Computed values

[r2SCAN+rVV10] a-SiO2 terminated by OH at an areal density of 4.1 nm⁻², band of the rock of CH3 bonded to N (mixed with the rock of CH3 bonded to C; the higher in wavenumber of 2 such; 2 modes per cell) at the reacting site before the step O-H* + (O)2Hf(NEtMe)2* → (O)3Hf(NEtMe)* + HNEtMe (earlier: Hf(NEtMe)4 binds at O-H and loses NEtMe as HNEtMe, then the grafted group loses NEtMe as HNEtMe to another O-H), 1.5 nm² per periodic cell (remark: not checked against measurements; one small patch, and a learned potential made the glass): IR band intensity per simulation cell (electric field along the surface normal) = 39 km/mol
[r2SCAN+rVV10] H-saturated Si(100)-2×1 (two H per dimer, one on each Si), band of the rock of CH3 bonded to C (mixed with the N-C stretch of CH3 bonded to N; the higher in wavenumber of 2 such; one mode per cell) at the reacting site after the step Si-H* + Hf(NEtMe)4 → Si-Hf(NEtMe)3* + HNEtMe, 1.2 nm² per periodic cell (remark: not checked against measurements; the product may have lower forms): IR band intensity per simulation cell (electric field along the surface normal) = 1.8 km/mol
[DFT (PBEsol)] β-Si3N4(0001) (NH2: 6.0 nm⁻², NH: 6.0 nm⁻²), band of the wag of CH2 bonded to two C (mixed with the bend of CH bonded to two C and Ru; the higher in wavenumber of 2 such; one mode per cell) at the reacting site after the step Ru(chd)(CO)3 → Ru(chd)(CO)2* + CO (chd = 1,3-cyclohexadiene), 1.5 nm² per periodic cell (remark: not checked against measurements; the product may have lower forms): IR band intensity per simulation cell (electric field along the surface normal) = 0.0 km/mol